Crystal & Space group & Theory & Remark & Result & experiment \\
\hline
Cu1 Fe1 O3 & P2/m & r2SCAN+U & - & crystal density 5.50 g/cc; formation energy ΔE$_{cp}$ relative to the most competing phases 106 meV per atom & - \\
In1 N2 Y3 & P6$_{3}$/mmc & r²SCAN & - & phonon MFP at 50% of cumulative κ$_{L}$ at 300 K from the Boltzmann transport equation with r2SCAN 15.0 nm; four-phonon (4ph) share of scattering among the phonons responsible for heat transport at 300 K from the Peierls–Boltzmann equation in r2SCAN 9.2 % & - \\
Ca2 Hf1 O4 & Pbca & PBE0 & - & cell volume per atom 13.8 Å³ per atom & - \\
B2 Ir3 Sc1 & P6/mmm & PBEsol & - & modulus of rigidity 142 GPa; tensile modulus 363 GPa & - \\
Al2 C1 Nb3(221) surface & P4$_{1}$32 & r²SCAN & - & γ$_{surf}$ 2.43 J m-2 & - \\
Bi2 Fe1 Lu6 & P$\bar{6}$2m & r2SCAN+rVV10 & - & maximum on-site magnetic moment 2.39 μB; magnetic polarization J 0.05 T; unsigned degree of spin polarisation at E$_{F}$ 59 %; magnetic energy difference ΔE = E$_{other}$ − E$_{FM}$ (lowest-energy other order) 8 meV per magnetic atom & - \\
Gd5 Mo2 O12 & C2/m & r²SCAN & - & incompressibility 166 GPa & - \\
Al1 B6 V2 & P6/mmm & r²SCAN & - & cell volume per atom 8.0 Å³ per atom & - \\
cadmium tin phosphide chalcopyrite & - & r2SCAN+rVV10 & - & crystal density 4.83 g/cc; formation energy ΔE$_{cp}$ relative to the most competing phases -31 meV per atom; E$_{coh}$ 3.13 eV atom⁻¹ & density 4.85 g/cm³ (chalcopyrite, 298 K, X-ray) \\
Ca1 O6 Sn1 Ti2 & Pmn2$_{1}$ & G0W0 from r2SCAN & - & theoretical E$_{g}$,dir − E$_{g}$ (G0W0, no excitonic effects) 0.00 eV & - \\
Na4CuO3 & Cc & Boltzmann equation in the hybrid HSE06 & without scattering by spins & HSE06 Boltzmann-transport lattice thermal conductivity anisotropy (highest/lowest direction) at 300 K 1.17; κ$_{L}$ along the lowest-κ direction at 300 K (HSE06, BTE) 1.14 W/m-K; orientation-averaged phonon thermal conductivity at 300 K calculated with the HSE06 hybrid functional 1.23 W/m-K & - \\
Cs2Ag2HfS4 & P42/mcm & r2SCAN+rVV10 & - & incompressibility 29 GPa & - \\